First-principles data

Compound & Symmetry & Case & Functional & Result \\
\hline
Al4HfTiO10 & Amm2 & - & r²SCAN & distance from O to its farthest first-shell neighbor 2.229 Å \\
ordered Ta$_{1.5}$Nb$_{0.5}$O$_{5}$ & Pm, #6 & pressure: 10 GPa & GGA-PBEsol & distance from O to its farthest first-shell neighbor 2.176 Å; dilatation ΔV/V -4.278 % \\
SnSiO4 & Cmmm & +0.8% biaxial strain in the (001) plane & GGA-PBEsol & distance from O to its farthest first-shell neighbor 2.298 Å; strain perpendicular to the (001) plane -0.521 % \\
ordered W$_{0.5}$Mo$_{0.5}$O$_{3}$ & Amm2, #38 & - & GGA-PBE & distance from O to its farthest first-shell neighbor 1.902 Å \\
indium scandium aluminum oxide (InScAl$_{2}$O$_{6}$) & P2$_{1}$/c, #14 & biaxial ε$_{∥}$ = -0.5%, (001) plane & GGA-PBE & distance from O to its farthest first-shell neighbor 1.856 Å; strain perpendicular to the (001) plane 0.276 % \\
barium zirconium titanium oxide (Ba$_{3}$ZrTi$_{2}$O$_{9}$) & Cmmm, #65 & +0.8% uniaxial deformation along [100] & GGA-PBE & distance from O to its farthest first-shell neighbor 2.133 Å; mean transverse strain ε$_{trans}$ -0.180 % \\
TiNbO4 & Cmmm & +3% uniaxial strain along [001] & GGA-PBE & distance from O to its farthest first-shell neighbor 2.048 Å; mean transverse strain ε$_{trans}$ -0.972 % \\
zirconium vanadium oxide (Zr$_{11}$VO$_{24}$) & Pmm2, #25 & biaxial ε$_{∥}$ = +3%, (001) plane & GGA-PBE & distance from O to its farthest first-shell neighbor 2.742 Å; strain perpendicular to the (001) plane -1.800 % \\
TaNb3O8 & C2/m & at 15 GPa & GGA-PBEsol & distance from O to its farthest first-shell neighbor 2.042 Å; dilatation ΔV/V -6.925 % \\
Si$_{2}$N$_{2}$O & Cmc2$_{1}$, #36 & biaxial ε$_{∥}$ = +1.2%, (010) plane & GGA-PBEsol & distance from O to its farthest first-shell neighbor 1.639 Å; strain perpendicular to the (010) plane -0.579 % \\
B-type Sc2O3 & C2/m & +3% uniaxial strain along [001] & GGA-PBEsol & distance from O to its farthest first-shell neighbor 2.557 Å; mean transverse strain ε$_{trans}$ -0.707 % \\
CdZnO2 & Cm & -4.5% biaxial strain in the (001) plane & r²SCAN & distance from O to its farthest first-shell neighbor 2.209 Å; strain perpendicular to the (001) plane 5.390 % \\
M'-type YTaO$_{4}$ & - & biaxial ε$_{∥}$ = +1%, (100) plane & GGA-PBEsol & distance from O to its farthest first-shell neighbor 1.989 Å; strain perpendicular to the (100) plane -0.680 % \\
tantalum vanadium oxide (TaVO$_{5}$) & Cmcm, #63 & pressure: 6 GPa & r²SCAN & distance from O to its farthest first-shell neighbor 1.955 Å; dilatation ΔV/V -7.532 % \\
Sr$_{3}$LaTaAl$_{3}$O$_{12}$ & Amm2, #38 & +0.8% uniaxial deformation along [100] & GGA-PBEsol & distance from O to its farthest first-shell neighbor 1.965 Å; mean transverse strain ε$_{trans}$ -0.214 % \\
orthorhombic perovskite BaTiO$_{3}$ & - & biaxial ε$_{∥}$ = +1%, (001) plane & LDA & distance from O to its farthest first-shell neighbor 2.109 Å; strain perpendicular to the (001) plane -0.526 % \\